Simulation summary

Q: What does HSE06 on r2SCAN+rVV10 geometries give for a free-standing (001) slab of tetragonal (P42/nmc) Hf0.5Zr0.5O2 with 6 cation layers (indexed on a 3.6 × 3.6 × 5.2 Å cell, Hf and Zr in alternate planes, with 4 H2O taken up on each face per 26 Å² cell) (remark: not checked against measurements; the film left that phase as it relaxed, and what it became depends on the search)?
A: The excess energy per surface area (mean of both faces, relative to the crystal and free H2O at 0 K) is -0.864 J/m² and the energy relative to the bulk monoclinic (P21/c) phase and free H2O at 0 K is -106.0 meV per cation.

Task: estimate the HSE06 on r2SCAN+rVV10 geometries result for a 4-layer stack of H-MoTe2 in AbA BcB CaC AbA stacking (sites lettered from the bottom, anions in capitals) (remark: not checked against measurements).
Answer: calculated band gap 1.34 eV

Task: estimate the r2SCAN-D4//PBE0-D3(BJ) result for the gas-phase reaction NbF4Br → NbF4 + Br (remark: not checked against measurements).
Answer: bond dissociation enthalpy at 298 K 311.1 kJ/mol

Q: What does r2SCAN meta-GGA give for an O atom (bonded to 1 In, 1 Ga and 1 Zn; 3.39 Å from the defect) at an O vacancy holding one H (charge +1; as H on metal; the missing O was bonded to 3 In; nearest metals In at 2.1 Å, In at 2.1 Å, In at 2.6 Å, In at 3.3 Å and Zn at 3.5 Å) in amorphous multicomponent oxide with In, Ga and Zn cations in a mole ratio of 2:1:2 (remark: such values missed their lab check; a learned potential made the glass)?
A: The quadrupole coupling C_Q of ¹⁷O is 3.65 MHz and the field-gradient asymmetry η is 0.75.

Q: What does HSE06 on r2SCAN geometries give for an O atom (bonded to 1 In and 2 Zn; 3.92 Å from the defect) at interstitial H (charge -1; as a hydroxyl; nearest metals Zn at 2.3 Å, In at 2.6 Å, In at 2.7 Å, In at 2.8 Å and Ga at 2.9 Å) in amorphous InGaZnO4 of low density (4.75 g/cm³) (remark: such values missed their lab check; a learned potential made the glass; metals trap two of the electrons, and in HSE06 such forms are almost never as stable as charge +1; includes a lasting rearrangement of the glass)?
A: The quadrupole coupling C_Q of ¹⁷O is 5.93 MHz.

Task: estimate the r2SCAN meta-GGA result for a Sb atom occupying a N lattice site in beta-Si3N4 (P63/m) (on the N site with 3 Si neighbours at a mean 1.74 Å, net spin 1 μB at charge -1 and 0 μB at charge -2, in a metastable form at charge -2) (remark: it has rearranged away from the named sites; one charge is never the lowest (negative U); such energies were too low in their lab check).
Answer: vertical photoionization energy (electron release from charge -2) 2.58 eV and vertical emission energy if radiative (hole capture at charge -2) 2.41 eV

Task: estimate the RPBE//r2SCAN+rVV10 result for the reaction MoO2Cl2 → MoOCl2* + O* on bare Si-Co-Si-terminated CoSi2(111) surface (1.10 nm² cell) (remark: r2SCAN+rVV10 missed its lab check on barriers; a higher saddle may lie on the way; other bonds change too).
Answer: transition-state energy (relative to the separated reactants) -0.37 eV

Q: What does r2SCAN-D4//ωB97X-D3(BJ) give for gaseous Mo(MeCp)2 (name: bis(methylcyclopentadienyl)molybdenum) (remark: the singlet is spin-contaminated, so the true gap is probably about twice this)?
A: The electronic energy of the singlet relative to the triplet is 0.29 eV.

Q: What does optB88-vdW//r2SCAN+rVV10 give for the reaction HfCp(NMe2)3 → C11H22HfN3* + H* (by C-H scission; HfCp(NMe2)3 = (cyclopentadienyl)tris(dimethylamido)hafnium) at a full inhibitor layer of N,N-dimethylaniline (bound by PhNMe2 → C8H10N* + ½ H2; 1.9 per nm²), less one molecule per cell, on bare Ru(0001) (1.57 nm² cell) (remark: not checked against measurements)?
A: The transition-state energy (relative to the separated reactants) is -1.11 eV, the activation barrier (from the adsorbed state) is 0.32 eV, the shift of the transition-state energy by the inhibitor (inhibited less uninhibited surface, each at its best site) is 1.06 eV and the reaction energy (from the separated reactants to the adsorbed products) is -1.88 eV.

Q: What does r2SCAN meta-GGA give for the tetragonal polymorph of ZrO2 (P42/nmc) with silicon replacing 6.25% of the host cations (clamped to the polar phase's (111) plane at +3% biaxial strain, in its own lowest orientation, one quasi-random Zr30Si2O64 cell) (remark: not checked against measurements; the tetragonal cell is distorted, and is tetragonal only on average)?
A: The shortest edge of the pseudocubic cell is 5.105 Å, the middle edge of the pseudocubic cell is 5.183 Å and the longest edge of the pseudocubic cell is 5.267 Å.

Q: What does HSE06 hybrid DFT give for a Mg atom occupying a Ga lattice site in wurtzite GaN (in its lowest form at each charge) (remark: unreliable, as a carrier is only weakly bound; not checked against measurements)?
A: The change in formation energy at a hydrostatic volume change of -1.5% (charge 0) is 53 meV, the change in formation energy at a hydrostatic volume change of +1.5% (charge 0) is -55 meV, the change in formation energy at -2% biaxial strain in the (001) plane (charge 0) is 52 meV, the change in formation energy at +2% biaxial strain in the (001) plane (charge 0) is -211 meV, the change in formation energy at -1% strain under uniaxial stress along [100] in the most favourable orientation (charge 0) is -27 meV and the change in formation energy at +1% strain under uniaxial stress along [100] in the most favourable orientation (charge 0) is -49 meV.

Q: What does HSE06 on r2SCAN geometries give for an O atom (bonded to 2 In and 2 Zn at 1.94 to 2.18 Å) in a-InZnO (In:Zn = 1:3) (defect-free, quenched sample 2) (remark: such values missed their lab check; a learned potential made the glass)?
A: The quadrupole coupling C_Q of ¹⁷O is 2.46 MHz.

Task: estimate the PBE0-D3(BJ)//ωB97X-D3(BJ) result for the gas-phase dissociative attachment of an electron to [InH3]2 (ionic fragment: InH3⁻, neutral fragment: InH3) (remark: not checked against measurements).
Answer: thermochemical threshold energy at 0 K 0.39 eV

Q: What does RPBE-D3//r2SCAN+rVV10 give for AlMe2(OiPr) adsorbed on amorphous SiO2 with 4.1 OH per nm² (coverage 0.69 per nm², intact) (remark: the same calculation in r2SCAN+rVV10 missed its lab check; one small patch, and a learned potential made the glass; counts from the monomer, though the vapour can be largely dimers; the surface is metastable, as it has a lower form; at best metastable, as a reacted form is lower in r2SCAN+rVV10)?
A: The adsorption energy (negative if bound) is -1.48 eV.

Task: estimate the r2SCAN with HSE06 band edges result for a Ni atom occupying a Zn lattice site in zincblende ZnSe (F-43m) (remark: a further charge may be stable; this method missed its lab check).
Answer: highest stable charge 1 e and lowest stable charge -1 e

Q: What does r2SCAN meta-GGA give for interstitial H in HfO2 (Pca21) (charge +1, C1 symmetry, local vibrational mode: the 2nd highest of 3, a bend or wag of H across its bond to O)?
A: The share of the mode's kinetic energy (on the defect's H) is 0.92 and the share of the mode's kinetic energy (on an O 0.97 Å from the defect's H) is 0.05.

Q: What does ωB97M-V without VV10//ωB97X-D3(BJ) give for gaseous BMe2(NHMe) (name: dimethyl(methylamino)borane) (remark: not checked against measurements)?
A: The mean static electronic polarizability is 9.41 Å³.

Task: estimate the rev-vdW-DF2//r2SCAN+rVV10 result for the reaction Si(nPr)(OMe)3 → C6H15O3Si* + H* (by C-H scission; Si(nPr)(OMe)3 = trimethoxy(propyl)silane) on bare Cu(111) surface (1.48 nm² cell) (remark: not checked against measurements).
Answer: reaction energy (from the separated reactants to the adsorbed products, with the surface annealed) -0.12 eV

Q: What does rev-vdW-DF2 give for an ordered monolayer of the amine C18H39N (R-NH2 → RNH2*, R = octadecyl) on pristine W(110) (4.04 molecules per nm², 2 per cell) (remark: this kind of calculation missed its lab check; such tilts were far too large)?
A: The mean tilt of the tails from the surface normal is 47 degrees.

Task: estimate the r2SCAN+rVV10//rev-vdW-DF2 result for the MoSi2(10-11) surface reaction MoH2* → MoH* + H* (hexagonal crystal structure, Si-terminated slab) (remark: this method puts whole depositions too far uphill; the surface itself rearranges; an adsorbed atom has sunk below the surface).
Answer: reaction energy (each species adsorbed separately) -0.01 eV

Q: What does DD-RSH-CAM give for a Cu interstitial defect in zincblende InSb (remark: a lower state may be missing; this method missed its lab check)?
A: The highest stable charge is 1 e and the lowest stable charge is 0.00 e.

Q: What does B2GP-PLYP-D3(BJ)//ωB97X-D3(BJ) give for the gas-phase DEA channel Si(CF3)Cl2 + e⁻ → SiCl2 + CF3⁻ (remark: not checked against measurements)?
A: The thermochemical threshold energy at 0 K is 0.03 eV.

Task: estimate the PBEsol on rescaled r2SCAN geometries result for an added nitrogen atom in amorphous Ti42Si8N50 (in one cell, at the most stable site, with nearby atoms Si 1.72, Ti 2.09, Ti 2.12, Ti 2.27, Ti 2.60 Å away, without zero-point energy) (remark: not checked against measurements; the glass itself settled at a site, which makes this unsure; a learned potential made the glass).
Answer: solution energy at the most stable site (per atom, from N2 gas) -2.15 eV

Task: estimate the LAK ΔSCF on r2SCAN geometries result for an O atom (neighbours Ga at 1.83 Å (which has 4 O), Zn at 1.95 Å (4 O), Zn at 2.04 Å (4 O), Zn at 2.10 Å (5 O)) in a-GaZnO (Ga:Zn = 1:5) (defect-free, quenched sample 2) (remark: not checked against measurements; a learned potential made the glass).
Answer: core-level O 1s binding-energy shift (relative to its element's mean in the defect-free film) 0.12 eV

Task: estimate the HSE06 hybrid DFT result for a Rh atom occupying a Ti lattice site in anatase TiO2 (I41/amd) (remark: a further charge may be stable).
Answer: lowest stable charge -1 e

Task: estimate the r2SCAN+rVV10 result for a short-circuited WSi2(001)/Hf0.5Zr0.5O2(001)/WSi2(001) capacitor with a ferroelectric Pca2_1 film and Si-terminated electrodes (8 cation planes thick, ordered alloy, tetragonal WSi2 strained to fit the film, abrupt single-domain model, polarization counted from cubic fluorite) (remark: this method missed its lab check; includes any change in the interface's bonding).
Answer: change in the electron barrier on polarization switching (pointing away from the electrode minus toward it) -0.60 eV, change in the electron barrier on polarization switching (pointing away from the electrode minus toward it, scaled to a thick film) -0.51 eV and effective screening length -0.041 Å

Q: What does r2SCAN+rVV10 give for a cluster of 6 Au atoms on the bare TiN(100) surface (lowest heaped or upright form)?
A: The shortest Au-Au distance within the cluster is 2.58 Å, the shortest distance to a surface Ti atom is 2.58 Å, the net Bader charge on the cluster is -1.87 e, the net Hirshfeld spin moment on the cluster is 0.0 μB and the adhesion energy against the free cluster frozen in this shape (positive if bound) is 8.32 eV.

Task: estimate the RPBE ΔSCF on r2SCAN+rVV10 geometries result for a Cl atom (in Cl4Si2; bonded to Si, and to Si of the surface) of reacted Si2Cl6 (split into Cl4Si2 (on Ni and Si) and 2 × Cl (on Si)) on bare NiSi(010), in the setting Pnma, whose b is the shortest axis (coverage 0.89 per nm²) (remark: not checked against measurements; the thin slab distorts; the surface is metastable, as it has a lower form; other products may be lower).
Answer: core-level Cl 2p3/2 binding-energy shift (relative to Cl bonded to Si in gaseous Si2Cl6, after adding the adsorbate-free surface's work function) -2.32 eV

Task: estimate the ωB97X-D3(BJ) result for the gas-phase protolysis Al(CH3CH(CH3)O)(CH3)2 + HCOOH → Al(HCOO)(CH3)2 + CH3CH(CH3)OH.
Answer: reaction entropy at 298 K and 1 bar -21.3 J/(mol K) and zero-point contribution to the reaction enthalpy 1.8 kJ/mol

Task: estimate the HSE06 hybrid DFT result for a Co atom occupying a Ga lattice site in beta-Ga2O3 (charge +1, spin 1/2, on the Ga site with 6 O at a mean 2.00 Å, about Cs symmetry, nucleus: Ga with 6 O at 1.92 to 2.13 Å, 3.09 Å from the atom with the most spin, mean of 2 alike) (remark: the isotropic part lacks core polarization).
Answer: isotropic ⁶⁹Ga hyperfine coupling a 9.69 MHz and axial ⁶⁹Ga hyperfine coupling b (A∥ = a + 2b) 1.05 MHz

Q: What does r2SCAN meta-GGA give for Mn interstitial migration in hexagonal Ti (P63/mmc) (remark: not checked against measurements)?
A: The solution energy at the highest saddle (against bulk Mn) is 1.84 eV.

Task: estimate the HSE06 on r2SCAN+rVV10 geometries result for SrTiO3 (perovskite, 8 f.u. cell, 1 Hf in place of Ti) (stress-free, space group R3) (remark: not checked against measurements).
Answer: calculated band gap 3.74 eV